Relaxed structures from a DFT study of interstitial Na at the threading edge (a-type) dislocation in GaN (P63mc)

They can include metastable forms and reference structures, such as a clean host or a free molecule. Learned potentials proposed many of the starting structures, and made any amorphous part.

The defect in the dipole's cell (Ga340N340Na, charge -3), relaxed in r2SCAN:
681
Lattice="27.1075 0 -0.0001 1.6682 27.6389 -0.0003 0 0 10.3674" pbc="T T T"
Ga 19.412 0.148 0.004
Ga 22.752 0.132 0
Ga 16.027 0.344 0.007
Ga 26.15 0.303 0.001
Ga 2.432 0.483 0.001
Ga 12.616 0.591 0.003
Ga 17.819 2.943 0.001
Ga 21.107 2.869 0.001
Ga 14.47 3.125 -0.001
Ga 19.547 5.645 0.002
Ga 22.744 5.62 0.001
Ga 10.063 6.457 0.049
Ga 21.19 8.399 0.005
Ga 24.294 8.409 0.003
Ga 18.105 8.479 0.004
Ga 15.068 8.644 -0.001
Ga 19.688 11.23 0.006
Ga 22.737 11.178 0.005
Ga 25.79 11.239 0.001
Ga 16.677 11.392 0.003
Ga 21.215 13.974 0.004
Ga 24.246 13.977 0
Ga 18.221 14.14 0.004
Ga 27.259 14.13 -0.001
Ga 15.245 14.363 0.003
Ga 12.247 14.552 0
Ga 19.764 16.882 0.004
Ga 16.794 17.104 0.005
Ga 4.597 17.282 0
Ga 13.785 17.289 0.005
Ga 7.659 17.38 0.001
Ga 10.732 17.383 0.003
Ga 2.976 19.996 0
Ga 15.391 20.024 0.008
Ga 6.08 20.122 0.003
Ga 12.309 20.138 0.007
Ga 9.198 20.172 0.005
Ga 17.236 22.675 0.014
Ga 28.258 22.655 0.003
Ga 4.373 22.801 0.002
Ga 7.6 22.909 0.004
Ga 10.808 22.927 0.005
Ga 14.013 22.851 0.007
Ga 22.719 24.959 0.003
Ga 19.274 25.165 0.017
Ga 26.247 25.205 0
Ga 2.54 25.398 0.001
Ga 15.854 25.456 0.007
Ga 5.885 25.551 0.002
Ga 12.505 25.641 0.003
Ga 9.213 25.67 0.003
Ga 21.28 19.756 0.098
Ga 20.543 22.186 0.149
N 2.076 5.816 1.946
N 5.322 6.032 1.92
N 13.133 5.956 1.948
N 9.979 6.35 1.918
N 24.289 8.415 1.949
N 18.108 8.491 1.95
N 27.38 8.516 1.942
N 3.322 8.706 1.928
N 15.07 8.665 1.943
N 6.238 9.012 1.874
N 12.125 8.951 1.917
N 9.209 9.233 1.858
N 19.695 11.241 1.944
N 22.737 11.184 1.943
N 25.782 11.248 1.939
N 1.685 11.43 1.936
N 16.69 11.413 1.944
N 4.65 11.689 1.92
N 13.725 11.653 1.935
N 7.662 11.88 1.913
N 10.742 11.871 1.917
N 21.222 13.972 1.935
N 24.252 13.967 1.93
N 18.234 14.155 1.943
N 27.245 14.151 1.935
N 3.113 14.399 1.935
N 15.261 14.386 1.943
N 6.128 14.583 1.931
N 9.198 14.64 1.932
N 12.261 14.575 1.937
N 22.742 16.649 1.901
N 25.708 16.849 1.926
N 19.771 16.875 1.937
N 1.564 17.121 1.936
N 16.802 17.128 1.945
N 4.587 17.304 1.94
N 13.792 17.308 1.946
N 7.655 17.397 1.942
N 10.735 17.399 1.945
N 24.146 19.501 1.888
N 27.047 19.83 1.923
N 18.422 19.851 1.933
N 2.979 20.008 1.94
N 15.392 20.033 1.95
N 6.077 20.129 1.947
N 24.925 22.413 1.949
N 19.42 0.14 1.974
N 22.754 0.113 1.97
N 16.014 0.34 1.97
N 26.146 0.266 1.964
N 2.429 0.442 1.962
N 5.816 0.61 1.964
N 12.616 0.555 1.969
N 9.209 0.761 1.975
N 17.821 2.93 1.966
N 21.108 2.86 1.964
N 24.39 2.885 1.962
N 0.617 3.015 1.959
N 14.467 3.108 1.964
N 3.987 3.185 1.957
N 11.045 3.338 1.966
N 7.425 3.401 1.958
N 19.547 5.645 1.958
N 22.743 5.618 1.957
N 25.952 5.674 1.955
N 16.348 5.756 1.957
N 21.19 8.407 1.951
N 21.387 19.597 1.993
N 12.309 20.145 1.952
N 9.197 20.177 1.951
N 20.431 22.487 2.004
N 28.229 22.637 1.951
N 17.231 22.668 1.968
N 4.363 22.787 1.953
N 14.011 22.843 1.962
N 7.594 22.897 1.957
N 10.805 22.918 1.96
N 22.747 24.953 1.982
N 19.23 25.232 1.975
N 26.242 25.16 1.964
N 2.536 25.361 1.959
N 15.844 25.434 1.968
N 5.882 25.52 1.961
N 9.207 25.642 1.966
N 12.502 25.617 1.968
Ga 11.35 5.19 2.546
Ga 10.536 8.065 2.543
Ga 22.693 18.434 2.54
Ga 19.451 1.993 2.595
Ga 22.751 1.97 2.593
Ga 26.093 2.104 2.593
Ga 16.096 2.171 2.594
Ga 2.35 2.277 2.594
Ga 5.736 2.439 2.611
Ga 12.697 2.397 2.594
Ga 9.219 2.648 2.603
Ga 21.137 4.705 2.595
Ga 24.364 4.731 2.593
Ga 17.913 4.775 2.593
Ga 0.51 4.851 2.591
Ga 14.662 4.944 2.582
Ga 3.762 5.019 2.587
Ga 19.62 7.486 2.598
Ga 22.743 7.457 2.597
Ga 25.873 7.511 2.595
Ga 1.875 7.644 2.591
Ga 16.522 7.594 2.596
Ga 4.922 7.834 2.586
Ga 13.469 7.78 2.588
Ga 21.2 10.239 2.597
Ga 24.279 10.245 2.595
Ga 18.141 10.328 2.597
Ga 27.344 10.345 2.592
Ga 3.258 10.532 2.584
Ga 15.126 10.504 2.592
Ga 6.209 10.814 2.579
Ga 12.157 10.758 2.582
Ga 9.202 10.979 2.586
Ga 22.735 13.006 2.592
Ga 19.681 13.068 2.594
Ga 25.794 13.067 2.59
Ga 1.698 13.257 2.588
Ga 16.681 13.25 2.594
Ga 4.674 13.499 2.587
Ga 13.706 13.478 2.592
Ga 7.676 13.669 2.587
Ga 10.714 13.663 2.592
Ga 21.2 15.787 2.584
Ga 24.262 15.772 2.582
Ga 18.222 15.995 2.587
Ga 27.263 15.973 2.586
Ga 3.128 16.224 2.589
Ga 15.25 16.222 2.595
Ga 6.145 16.394 2.592
Ga 12.243 16.392 2.596
Ga 9.196 16.451 2.594
Ga 19.848 18.737 2.559
Ga 25.681 18.658 2.576
Ga 1.513 18.952 2.586
Ga 16.868 18.972 2.592
Ga 4.561 19.129 2.591
Ga 13.827 19.138 2.597
Ga 7.65 19.221 2.594
Ga 10.747 19.225 2.596
Ga 26.689 21.629 2.571
Ga 18.833 21.66 2.563
Ga 2.793 21.827 2.585
Ga 15.585 21.862 2.587
Ga 6.008 21.958 2.59
Ga 9.205 22.01 2.594
Ga 12.392 21.978 2.595
Ga 20.881 24.188 2.579
Ga 24.56 24.231 2.586
Ga 17.486 24.482 2.584
Ga 28.004 24.454 2.587
Ga 4.253 24.614 2.591
Ga 7.571 24.737 2.593
Ga 14.131 24.678 2.592
Ga 10.847 24.76 2.594
Ga 22.743 26.837 2.591
Ga 19.331 27.044 2.587
Ga 26.158 26.999 2.59
Ga 2.45 27.189 2.593
Ga 15.932 27.265 2.594
Ga 5.831 27.356 2.597
Ga 9.208 27.498 2.595
Ga 12.537 27.472 2.593
Ga 6.853 5.103 2.679
Ga 7.788 8.353 2.674
Ga 23.634 21.145 2.672
N 21.139 4.712 4.55
N 24.357 4.739 4.547
N 17.925 4.781 4.548
N 0.488 4.861 4.54
N 14.7 4.942 4.537
N 3.73 5.026 4.527
N 6.925 5.187 4.5
N 11.452 5.161 4.502
N 19.624 7.478 4.543
N 22.741 7.453 4.542
N 25.863 7.508 4.538
N 1.853 7.635 4.528
N 16.536 7.582 4.538
N 4.884 7.815 4.505
N 13.498 7.763 4.527
N 7.79 8.074 4.465
N 10.594 8.102 4.457
N 21.197 10.226 4.538
N 24.279 10.234 4.536
N 18.135 10.309 4.538
N 27.346 10.334 4.531
N 3.259 10.523 4.521
N 15.12 10.483 4.533
N 6.222 10.777 4.504
N 12.16 10.754 4.512
N 9.198 10.939 4.501
N 19.668 13.043 4.532
N 22.735 12.987 4.53
N 25.805 13.05 4.527
N 1.71 13.242 4.526
N 16.662 13.222 4.534
N 4.688 13.482 4.523
N 13.693 13.461 4.53
N 10.706 13.643 4.522
N 7.684 13.653 4.516
N 24.278 15.747 4.513
N 21.194 15.753 4.521
N 18.188 15.95 4.527
N 27.277 15.956 4.521
N 3.141 16.207 4.529
N 15.231 16.198 4.536
N 6.154 16.382 4.53
N 9.196 16.439 4.531
N 12.232 16.374 4.535
N 22.745 18.385 4.466
N 19.76 18.642 4.499
N 25.68 18.645 4.502
N 1.516 18.936 4.53
N 16.848 18.945 4.538
N 4.564 19.119 4.536
N 13.817 19.122 4.542
N 7.651 19.214 4.54
N 10.744 19.215 4.542
N 23.555 21.251 4.537
N 18.783 21.63 4.535
N 26.695 21.636 4.525
N 2.796 21.829 4.54
N 15.579 21.856 4.549
N 6.01 21.961 4.546
N 9.207 22.01 4.549
N 19.453 2.014 4.559
N 22.752 1.99 4.557
N 26.085 2.128 4.551
N 16.109 2.194 4.555
N 2.332 2.297 4.55
N 12.719 2.418 4.559
N 5.726 2.466 4.567
N 9.238 2.683 4.574
N 12.392 21.976 4.551
N 20.922 24.278 4.56
N 24.574 24.269 4.556
N 17.486 24.51 4.561
N 28.001 24.475 4.551
N 4.249 24.631 4.552
N 7.573 24.75 4.555
N 14.132 24.693 4.559
N 10.849 24.769 4.557
N 22.748 26.868 4.569
N 26.159 27.034 4.554
N 19.34 27.085 4.558
N 2.443 27.216 4.552
N 15.938 27.293 4.56
N 5.825 27.376 4.558
N 9.211 27.518 4.562
N 12.541 27.493 4.563
Ga 24.1 19.524 5.127
Ga 24.936 22.426 5.115
Ga 22.755 0.139 5.183
Ga 19.417 0.163 5.188
Ga 26.149 0.302 5.184
Ga 16.016 0.366 5.191
Ga 2.432 0.483 5.186
Ga 12.618 0.587 5.187
Ga 5.818 0.663 5.198
Ga 9.207 0.804 5.189
Ga 17.821 2.947 5.185
Ga 21.11 2.873 5.184
Ga 24.394 2.904 5.182
Ga 0.62 3.043 5.181
Ga 14.475 3.127 5.183
Ga 3.988 3.229 5.179
Ga 11.056 3.378 5.187
Ga 7.407 3.516 5.216
Ga 19.551 5.646 5.185
Ga 22.745 5.621 5.184
Ga 25.955 5.678 5.181
Ga 2.081 5.817 5.177
Ga 16.356 5.755 5.181
Ga 5.334 6.026 5.18
Ga 13.176 5.951 5.178
Ga 21.19 8.398 5.189
Ga 24.294 8.406 5.187
Ga 18.105 8.479 5.188
Ga 27.39 8.503 5.184
Ga 15.067 8.645 5.185
Ga 3.333 8.683 5.177
Ga 6.292 8.923 5.184
Ga 12.124 8.943 5.173
Ga 9.146 9.129 5.174
Ga 19.685 11.225 5.19
Ga 22.737 11.171 5.189
Ga 25.794 11.231 5.187
Ga 1.705 11.406 5.18
Ga 16.674 11.389 5.187
Ga 4.682 11.644 5.179
Ga 13.706 11.631 5.182
Ga 7.666 11.833 5.17
Ga 10.714 11.827 5.18
Ga 21.214 13.954 5.188
Ga 24.258 13.95 5.187
Ga 18.213 14.128 5.189
Ga 27.261 14.131 5.18
Ga 3.136 14.368 5.181
Ga 15.242 14.363 5.186
Ga 12.243 14.547 5.186
Ga 6.144 14.551 5.18
Ga 9.194 14.613 5.181
Ga 22.743 16.634 5.192
Ga 19.742 16.821 5.19
Ga 25.711 16.836 5.168
Ga 1.575 17.096 5.18
Ga 16.79 17.107 5.187
Ga 4.599 17.282 5.184
Ga 13.783 17.288 5.19
Ga 7.66 17.38 5.185
Ga 10.731 17.382 5.188
Ga 18.435 19.82 5.203
Ga 27.03 19.815 5.171
Ga 2.976 19.997 5.182
Ga 15.399 20.02 5.193
Ga 6.08 20.123 5.186
Ga 12.313 20.137 5.191
Ga 9.2 20.171 5.189
Ga 20.291 22.596 5.242
Ga 28.23 22.647 5.157
Ga 17.236 22.676 5.19
Ga 4.366 22.801 5.181
Ga 14.023 22.849 5.189
Ga 7.599 22.91 5.186
Ga 10.813 22.927 5.189
Ga 22.746 24.987 5.199
Ga 26.24 25.201 5.184
Ga 19.227 25.269 5.205
Ga 2.536 25.395 5.184
Ga 15.85 25.457 5.19
Ga 5.886 25.553 5.188
Ga 12.505 25.641 5.188
Ga 9.213 25.672 5.188
Ga 10.263 6.439 5.263
Ga 21.328 19.279 5.266
N 24.178 19.437 7.039
N 26.152 0.273 7.146
N 2.432 0.447 7.145
N 21.109 2.859 7.148
N 24.388 2.884 7.147
N 0.614 3.015 7.143
N 14.478 3.104 7.149
N 3.981 3.185 7.143
N 19.553 5.645 7.142
N 22.74 5.618 7.141
N 25.938 5.673 7.138
N 2.038 5.813 7.133
N 16.369 5.754 7.14
N 13.193 5.947 7.136
N 5.199 6.026 7.106
N 10.186 6.357 7.081
N 21.189 8.408 7.134
N 24.285 8.416 7.132
N 18.11 8.493 7.134
N 27.371 8.519 7.127
N 3.3 8.718 7.112
N 15.075 8.666 7.127
N 6.263 8.981 7.095
N 12.133 8.964 7.097
N 9.126 9.127 7.077
N 19.695 11.243 7.129
N 22.736 11.186 7.127
N 25.78 11.25 7.125
N 1.685 11.432 7.119
N 16.689 11.412 7.128
N 4.665 11.678 7.112
N 13.723 11.656 7.119
N 10.715 11.838 7.106
N 7.659 11.866 7.095
N 21.223 13.977 7.118
N 24.249 13.972 7.117
N 27.249 14.143 7.117
N 18.231 14.152 7.126
N 3.118 14.395 7.12
N 15.259 14.386 7.126
N 6.132 14.577 7.116
N 9.196 14.633 7.117
N 12.251 14.564 7.122
N 22.74 16.682 7.109
N 25.721 16.819 7.098
N 19.759 16.865 7.118
N 1.568 17.117 7.121
N 16.799 17.124 7.126
N 4.591 17.301 7.123
N 13.788 17.304 7.13
N 7.656 17.395 7.126
N 10.733 17.396 7.128
N 21.328 19.52 7.066
N 18.41 19.847 7.126
N 27.061 19.833 7.117
N 2.992 20.011 7.124
N 15.384 20.034 7.132
N 6.083 20.13 7.131
N 12.306 20.146 7.135
N 9.198 20.178 7.134
N 25.14 22.49 7.059
N 20.299 22.557 7.066
N 17.196 22.68 7.132
N 28.316 22.666 7.11
N 4.392 22.799 7.132
N 14.002 22.847 7.141
N 7.602 22.903 7.139
N 10.805 22.922 7.142
N 26.265 25.183 7.148
N 2.551 25.375 7.141
N 15.838 25.437 7.15
N 5.892 25.538 7.146
N 19.422 0.134 7.157
N 22.756 0.112 7.154
N 16.015 0.34 7.154
N 12.619 0.552 7.152
N 5.828 0.655 7.158
N 9.21 0.774 7.16
N 17.826 2.928 7.15
N 11.067 3.337 7.154
N 7.451 3.498 7.165
N 22.76 24.934 7.171
N 19.215 25.249 7.164
N 12.5 25.622 7.151
N 9.207 25.653 7.15
Ga 4.907 7.824 7.748
Ga 10.546 8.081 7.748
Ga 9.165 10.892 7.748
Ga 19.454 1.989 7.78
Ga 22.75 1.97 7.778
Ga 26.094 2.108 7.777
Ga 16.101 2.169 7.782
Ga 2.356 2.28 7.777
Ga 12.704 2.39 7.779
Ga 5.783 2.538 7.785
Ga 9.202 2.681 7.778
Ga 21.138 4.704 7.78
Ga 24.358 4.73 7.778
Ga 17.923 4.773 7.779
Ga 0.494 4.851 7.775
Ga 14.696 4.937 7.776
Ga 3.746 5.019 7.774
Ga 11.43 5.169 7.769
Ga 7.12 5.494 7.805
Ga 19.621 7.486 7.782
Ga 22.742 7.458 7.781
Ga 25.868 7.511 7.778
Ga 1.868 7.64 7.772
Ga 16.526 7.594 7.78
Ga 7.771 7.846 7.776
Ga 13.472 7.78 7.767
Ga 21.2 10.24 7.782
Ga 24.278 10.246 7.78
Ga 18.141 10.329 7.781
Ga 27.345 10.347 7.775
Ga 3.262 10.534 7.767
Ga 15.123 10.505 7.776
Ga 6.234 10.753 7.76
Ga 12.155 10.761 7.769
Ga 22.733 13.007 7.778
Ga 19.682 13.07 7.781
Ga 25.793 13.069 7.777
Ga 16.679 13.248 7.779
Ga 1.702 13.253 7.772
Ga 4.681 13.487 7.77
Ga 13.704 13.478 7.777
Ga 10.702 13.638 7.772
Ga 7.678 13.65 7.769
Ga 21.199 15.791 7.777
Ga 24.258 15.777 7.778
Ga 18.214 15.986 7.785
Ga 27.274 15.957 7.772
Ga 3.134 16.219 7.773
Ga 15.246 16.219 7.78
Ga 6.149 16.388 7.775
Ga 9.196 16.444 7.777
Ga 12.238 16.384 7.78
Ga 22.696 18.478 7.786
Ga 25.722 18.601 7.763
Ga 19.805 18.708 7.798
Ga 1.534 18.946 7.772
Ga 16.848 18.964 7.782
Ga 4.57 19.125 7.775
Ga 13.819 19.136 7.782
Ga 7.653 19.219 7.778
Ga 10.746 19.222 7.78
Ga 24.252 21.083 7.849
Ga 18.739 21.665 7.782
Ga 26.857 21.662 7.772
Ga 2.844 21.834 7.771
Ga 15.562 21.863 7.782
Ga 6.024 21.961 7.774
Ga 9.208 22.011 7.777
Ga 12.386 21.979 7.779
Ga 20.845 24.224 7.803
Ga 24.607 24.242 7.78
Ga 17.466 24.488 7.781
Ga 28.028 24.472 7.77
Ga 4.267 24.626 7.773
Ga 7.575 24.744 7.776
Ga 14.125 24.681 7.778
Ga 10.845 24.765 7.777
Ga 22.748 26.832 7.78
Ga 26.167 27.012 7.776
Ga 19.329 27.055 7.795
Ga 2.458 27.199 7.777
Ga 15.93 27.266 7.782
Ga 5.846 27.383 7.778
Ga 9.206 27.516 7.777
Ga 12.534 27.48 7.776
Na 21.733 21.404 8.22
N 23.778 21.236 9.594
N 19.45 2.005 9.744
N 22.75 1.986 9.741
N 26.085 2.129 9.735
N 16.11 2.183 9.743
N 2.332 2.297 9.735
N 12.711 2.425 9.744
N 5.72 2.457 9.743
N 21.137 4.71 9.735
N 24.356 4.739 9.733
N 17.919 4.779 9.735
N 0.488 4.863 9.729
N 14.682 4.944 9.731
N 3.735 5.026 9.729
N 6.964 5.178 9.699
N 11.39 5.191 9.727
N 19.625 7.478 9.727
N 22.741 7.453 9.727
N 25.863 7.509 9.723
N 1.857 7.638 9.713
N 16.537 7.581 9.722
N 4.896 7.806 9.688
N 13.503 7.764 9.706
N 7.851 8.044 9.7
N 10.606 8.106 9.66
N 21.198 10.227 9.722
N 24.277 10.237 9.72
N 18.138 10.31 9.722
N 27.343 10.338 9.715
N 3.26 10.519 9.707
N 15.124 10.483 9.717
N 6.231 10.774 9.69
N 12.164 10.754 9.701
N 9.205 10.974 9.665
N 19.673 13.049 9.717
N 22.733 12.995 9.714
N 25.795 13.063 9.713
N 1.708 13.241 9.712
N 16.667 13.225 9.719
N 4.688 13.481 9.707
N 13.695 13.46 9.715
N 7.683 13.659 9.7
N 10.71 13.653 9.703
N 21.189 15.768 9.702
N 24.249 15.784 9.703
N 18.203 15.96 9.719
N 27.271 15.954 9.708
N 3.14 16.206 9.713
N 15.231 16.195 9.72
N 6.152 16.383 9.713
N 9.195 16.441 9.715
N 12.233 16.377 9.718
N 22.644 18.506 9.694
N 25.674 18.637 9.687
N 19.786 18.673 9.717
N 1.517 18.933 9.712
N 16.823 18.932 9.719
N 4.564 19.118 9.72
N 13.81 19.123 9.726
N 7.65 19.214 9.723
N 10.741 19.215 9.725
N 18.695 21.642 9.724
N 26.748 21.651 9.725
N 2.812 21.831 9.727
N 15.552 21.861 9.738
N 6.014 21.961 9.731
N 9.205 22.01 9.733
N 12.382 21.977 9.735
N 24.592 24.265 9.744
N 17.478 24.51 9.746
N 28.011 24.477 9.734
N 4.252 24.63 9.735
N 7.573 24.749 9.739
N 14.129 24.696 9.743
N 10.848 24.769 9.74
N 26.162 27.037 9.74
N 2.445 27.219 9.737
N 15.936 27.295 9.746
N 5.823 27.373 9.74
N 9.211 27.515 9.746
N 12.54 27.493 9.747
N 9.229 2.673 9.756
N 20.942 24.157 9.762
N 22.746 26.855 9.752
N 19.349 27.039 9.756
Ga 7.388 3.499 10.34
Ga 5.382 6.006 10.302
Ga 6.335 8.908 10.299
Ga 9.155 9.178 10.297
Ga 4.687 11.639 10.349
Ga 7.668 11.839 10.345
Ga 24.092 19.519 10.345
Ga 5.814 0.655 10.363
Ga 9.207 0.801 10.366
Ga 24.393 2.903 10.366
Ga 0.621 3.043 10.363
Ga 3.993 3.225 10.352
Ga 11.035 3.384 10.365
Ga 25.955 5.679 10.365
Ga 2.086 5.818 10.352
Ga 16.346 5.755 10.366
Ga 13.134 5.961 10.357
Ga 27.392 8.505 10.364
Ga 3.349 8.676 10.352
Ga 12.131 8.938 10.359
Ga 1.706 11.404 10.363
Ga 13.71 11.631 10.366
Ga 10.723 11.839 10.353
Ga 3.135 14.367 10.363
Ga 6.142 14.554 10.361
Ga 9.196 14.615 10.362
Ga 22.703 16.724 10.352
Ga 25.705 16.836 10.365
Ga 1.573 17.095 10.364
Ga 18.413 19.829 10.359
Ga 27.029 19.813 10.354
Ga 24.98 22.444 10.364
